DFT results

formula	system	functional	remark	result
Si-terminated bare CoSi₂(111) surface (outermost trilayer Si-Co-Si)	C atom (bonded to H and 2 C, and to Si of the surface; one of 2 alike) of intact adsorbed CpH, 0.91 nm⁻² coverage	PBEsol ΔSCF on r²SCAN+rVV10 geometries	not checked against measurements	core-level C 1s binding-energy shift (relative to C bonded to H and 2 C in gaseous CpH, 1.35 and 1.49 Å from its heavy neighbours, after adding the adsorbate-free surface's work function) -1.01 eV
gaseous RuH2(PF3)4	10 Pa partial pressure, N₂ buffer gas at 100 Pa	unimolecular rate theory on PBE0-D3(BJ)	the same calculation in ωB97M-V missed its lab check on main-group rates	log10 of an upper bound on the total one-step unimolecular decomposition rate in s⁻¹ (100 °C) -5.5; log10 of an upper bound on the total one-step unimolecular decomposition rate in s⁻¹ (200 °C) -0.8; log10 of an upper bound on the total one-step unimolecular decomposition rate in s⁻¹ (300 °C) 2.3; log10 of an upper bound on the total one-step unimolecular decomposition rate in s⁻¹ (400 °C) 4.6; temperature at which an upper bound on the total one-step unimolecular decomposition rate reaches 0.01 s⁻¹ 170 °C
polar orthorhombic (Pca21) HfO2 with Y on 6.25% of the cation sites, Si on 3.12% of the cation sites and compensating vacancies on 1.56% of the O sites	stress-free, one quasi-random Hf29Y2SiO63 cell, uniform polarization reversal with the polar and spacer layers swapping roles	PBEsol	not checked against measurements; includes an atom's hop to another site	energy of the reversed state relative to the start, with the dopants left in place 21.4 meV per formula unit; spontaneous polarization (half the charge switched along c) 44.7 μC/cm²
gaseous SiMe2(OSiH3)⁻	singlet, anion of: dimethyl(siloxo)silicon	ωB97X-D3(BJ)	-	Si-C distance (center to ligand) 1.937 Å; Si-O distance (center to ligand) 1.778 Å; C-Si-C angle (at the central atom) 97 degrees; smallest C-Si-O angle (at the central atom) 97 degrees; largest C-Si-O angle (at the central atom) 98 degrees
Si-terminated C11b MoSi2(001) with a flat, clean surface	cut with its top layer 1.29 Å above the next (Mo) layer, primitive surface cell	PBEsol + Boltzmann transport	the same calculation in r2SCAN missed its lab check on pure metals	diffuseness 1 - p of electron scattering (share of drift momentum lost, 0 if specular) 0.000; added resistivity times thickness per surface of a thick film 0.01 μΩ cm nm; diffuseness 1 - p of electron scattering (share of drift momentum lost, 0 if specular) (before relaxation) 0.000; added resistivity times thickness per surface of a thick film (if it were fully diffuse) 58.18 μΩ cm nm
(001)-oriented SrRuO₃/P4mm-BaTiO₃/SrRuO₃ heterostructure with SrO-terminated electrodes under short-circuit boundary conditions	21 cation planes thick, ending in TiO2, cubic perovskite SrRuO3 strained to fit the film, abrupt single-domain model, planes counted from the interface that the polarization points away from	r²SCAN+rVV10	not checked against measurements	mean cation Bader charge in cation plane 7 2.30 e; mean cation Bader charge in cation plane 8 1.56 e; mean cation Bader charge in cation plane 9 2.30 e; mean cation Bader charge in cation plane 10 1.56 e; mean cation Bader charge in cation plane 11 2.30 e; mean cation Bader charge in cation plane 12 1.56 e
SiH(OSiH₃)₂-SiH₃ (solvent: water)	prior to attack on the bond marked by the dash	B3LYP-D4/C-PCM	-	Si-Si distance (bond to the leaving group) 2.351 Å
isolated Ga⁰–Nb⁰ atom pair	lowest-energy spin-unrestricted solution found	scalar-relativistic r²SCAN	-	expectation value of S² (1.3 Å apart) 2.02; expectation value of S² (1.4 Å apart) 2.03; expectation value of S² (1.5 Å apart) 2.01; expectation value of S² (1.6 Å apart) 2.02; expectation value of S² (1.8 Å apart) 2.03; expectation value of S² (2 Å apart) 12.01